First-principles data

[DFT (r2SCAN)] BAsO3 in P21, no. 4: total magnetic moment per atom = 0.00 μ_B/atom
[r²SCAN+D4] FeOCl-type ZrNCl: density = 3.90 g cm⁻³, decomposition energy ΔE_d (compound minus competing phases) = 50 meV per atom